CHCCHCHCHC on the Al/Ru-terminated (110) surface of RuAl by rev-vdW-DF2 → d_min(C–Ru), adsorbate C to surface Ru 1.95 Å, d_min(C–Al), adsorbate C to surface Al 2.10 Å, longest carbon-carbon bond length in the adsorbate 1.44 Å
CH2 adsorbed on the Ru(0001) surface precovered with 5.9 × 10^14 C2H5/cm², 1.02 nm² cell by rev-vdW-DF2 (remark: the layer rearranges into a higher form than its reference, and a lower one may exist) → d_min(C–Ru), adsorbate C to surface Ru 2.04 Å, d_min(H–Ru), adsorbate H to surface Ru 1.78 Å, longest carbon-hydrogen bond length in the adsorbate 1.24 Å